{"compound": "TiAuZnAl", "space_group": "Pmmm", "method": "DFT-HSE06", "bulk elastic modulus [GPa]": 130}
{"compound": "Ti3HfZn4", "space_group": "P4/mmm", "method": "MACE-MPA-0 (machine-learned potential)", "bulk elastic modulus [GPa]": 104}
{"compound": "V2AuCu", "space_group": "P4mm", "method": "DFT-PBEsol", "bulk elastic modulus [GPa]": 191}
{"compound": "Zn8S5Te3", "space_group": "P3m1", "method": "Stillinger-Weber (force field)", "bulk elastic modulus [GPa]": 105}
{"compound": "NiIn2", "space_group": "Fm-3m", "method": "HISS", "bulk elastic modulus [GPa]": 96}
{"compound": "BaMg6Al2", "space_group": "P4/mmm", "method": "PET-OMat-S (machine-learned potential)", "bulk elastic modulus [GPa]": 35}
{"compound": "TiNiAl2", "space_group": "P4/mmm", "method": "DFT-PBEsol", "bulk elastic modulus [GPa]": 139}
{"compound": "Ga3AlAs2Sb2", "space_group": "P3m1", "method": "PET-MAD-S 1.6 (machine-learned potential)", "bulk elastic modulus [GPa]": 58}